Calculated properties

With r2SCAN+rVV10, we obtain for the reaction O-AlMe2* + AcOH → O-AlMe(OAc)* + CH4 (co-reactant's ligand exchange; following O-H* + AlMe3 → O-AlMe2* + CH4; the grafted Al is bonded to one O and one OH of the surface) on low-cristobalite SiO₂(101) carrying 4.9 single (Q³) SiOH groups per 100 Å² (periodic cell with a 1.63 nm² cross section) a ΔZPE (adsorbed reactants → transition state) of -0.11 eV, a zero-point energy of the transition state relative to that of the isolated reactants of -0.09 eV and a zero-point vibrational energy (ZPVE) correction to the energy of reaction, from separated reactants to separated products of -0.05 eV.